Computed values

| Compound | Case | Theory | Remark | O K-edge absorption onset shift relative to the same atom without the defect [eV] | E_centroid(with defect) − E_centroid(without defect) for the same atom's O K-edge absorption [eV] |
|---|---|---|---|---|---|
| amorphous InGaZnO₄ with a low mass density of 5.53 g cm⁻³ | O atom (neighbours Ga at 1.83 Å (which has 4 O), Zn at 2.05 Å (5 O), Zn at 2.20 Å (5 O), In at 2.27 Å (6 O); 3.55 Å from the defect) at an O vacancy (charge +2; the missing O was bonded to 1 In, 2 Ga and 1 Zn; nearest metals In at 2.4 Å, Ga at 2.5 Å, Zn at 2.5 Å, Ga at 2.7 Å and Ga at 3.3 Å) | r2SCAN with a full core hole | such values missed their lab check; a learned potential made the glass | -0.10 | 0.05 |